crystal; symmetry; functional; remark; ΔH_mix from the P63/mmc end members Mg and Ag [meV/atom]
Mg3Ag; Immm, orthorhombic; r²SCAN; doubtful: it includes the strain energy of another functional's geometry; -99.70